Calculated properties

Crystal & Symmetry & Functional & Calculated E$_{g}$ (direct) [eV] & experimental value \\
\hline
Ga$_{2}$O$_{3}$ & Cc, monoclinic & DFT-HSE06 & 4.05 & Ga2O3 (β, monoclinic, C2/m): smallest direct gap 4.76 eV \\
Mg$_{2}$ZnBN$_{3}$ & P6$_{3}$/mmc, hexagonal & DFT-r2SCAN & 1.25 & - \\
BeGe$_{2}$F$_{6}$ & C2, monoclinic & DFT-HSE06 & 5.92 & - \\
cubic CsHgCl$_{3}$ & Pm$\bar{3}$m, cubic & DFT-HSE06 & 2.02 & - \\
RbInO$_{2}$ & R$\bar{3}$m, rhombohedral & DFT-r2SCAN & 2.88 & - \\
RbSiHF$_{6}$ & P1, triclinic & DFT-HSE06 & 9.43 & - \\
BiBr$_{3}$ & C2/m, monoclinic & DFT-HSE06 & 3.45 & - \\
PbHfF$_{6}$ & Fm$\bar{3}$m, cubic & DFT-HSE06 & 7.08 & - \\